DFT results

Zn(Pd) (next to 2 Fe, 4 Pd and 6 Pt) in Fe₂Pt₅Pd₅ in C2/m (1 of 15 replaced) was studied in DFT (PBEsol), where its lattice parameter along the a axis equals 11.55 Å, its unit cell dimension b equals 3.842 Å, its c lattice constant equals 8.633 Å, its average nearest-neighbor distance at the 12-coordinate dopant site equals 2.717 Å and its volume change per atom equals -0.227 %.
Mo(Ta) in Na₂LiTaS₄ in P4̄2m (1 of 4 replaced) was studied in r2SCAN meta-GGA, where its lattice parameter along the a axis equals 6.859 Å, its c lattice constant equals 6.070 Å, its average nearest-neighbor distance at the 4-coordinate dopant site equals 2.242 Å and its volume change per atom equals -0.589 %.
Within r2SCAN meta-GGA, Ta(Zr) (next to 12 Co, 1 Nb and 3 Zr) in Zr₃NbCo₈ in R3m (16.7% Ta-doped) is found to have a lattice parameter along the a axis of 4.793 Å, a c lattice constant of 23.48 Å, an average nearest-neighbor distance at the 16-coordinate dopant site of 2.832 Å and a volume change per atom of -0.955 %.
Within HSE06 hybrid DFT, BaCaCdAs₂ in Cmc2₁ is found to have a lattice parameter along the a axis of 4.463 Å, a unit cell dimension b of 17.83 Å, a c lattice constant of 7.173 Å, a theoretical density of 5.116 g/cm³, a mean NN distance of 2.892 Å and a shortest interatomic contact of 2.696 Å.